Formula	System	Functional	Lowest Hirshfeld spin population among the chlorine atoms	Maximum Hirshfeld spin population ρs(Cl)
gaseous Ti(CH2Ph)Cl3⁻	doublet, anion of: (benzyl)trichlorotitanium	ωB97X-D3(BJ)	0.02	0.03